DFT results

According to DFT-r2SCAN, Hf4Zr5 [I4/mmm] has a formation energy of 0.08 eV per atom.
According to DFT-r2SCAN, Ba3Ga2 [C2/c] has a formation energy of -0.40 eV per atom.
According to DFT-r2SCAN, Mo3Se2S2 [P1] has a formation energy of -0.70 eV per atom.
At the DFT-r2SCAN level, La2NiZn7 [P-4m2] shows a formation energy of -0.33 eV per atom.
According to DFT-r2SCAN, Hf4Zr2In3N3 [C2/c] has a formation energy of -1.17 eV per atom.
At the DFT-r2SCAN level, SrCu2Zn3 [P6/mmm] shows a formation energy of -0.18 eV per atom.
According to r2SCAN+U, LiV4O10 [P1] has a formation energy of -2.33 eV per atom.
At the DFT-r2SCAN level, Sc4PdGa3 [Pmm2] shows a formation energy of -0.72 eV per atom.
At the DFT-r2SCAN level, La2SiO4Te [Pbcm] shows a formation energy of -3.24 eV per atom.
At the DFT-r2SCAN level, Pt5Zn [Cmmm] shows a formation energy of -0.27 eV per atom.
According to r2SCAN+U, Cd(VO)2(PO4)2 [P2_1/c] has a formation energy of -2.39 eV per atom.
At the DFT-r2SCAN level, Zr4RuCu3 [P4/mmm] shows a formation energy of -0.25 eV per atom.
At the DFT-r2SCAN level, IrCu8 [I4/mmm] shows a formation energy of 0.04 eV per atom.
At the DFT-r2SCAN level, ZrTi2Al5 [I4/mmm] shows a formation energy of -0.51 eV per atom.
According to r2SCAN+rVV10, KLiGaI3 [P2_1/m] has a formation energy of -1.08 eV per atom.
According to DFT-r2SCAN, La2ThPN5 [I4/mcm] has a formation energy of -1.52 eV per atom.